{"formula": "(11-20)-oriented AuBiIn surface", "sg": "P63mc", "case": "6.7 Å slab", "xc": "rev-vdW-DF2", "remark": "doubtful", "density of states within about 0.2 eV of the Fermi level [states/eV per atom]": 0.527}
{"formula": "(11-20)-oriented ordered Mg2PdGa0.5Al0.5 surface", "sg": "P-6m2", "case": "10.9 Å slab", "xc": "BEEF-vdW", "density of states within about 0.2 eV of the Fermi level [states/eV per atom]": 0.508}